First-principles data

With DFT (PBEsol), we obtain for Pd4Ti2ZrSb4 (space group I-42m) an energy relative to the composition-weighted average of Zr3Pd4Sb4 and Ti3Pd4Sb4 in their I-42m forms of 8.969 meV per atom.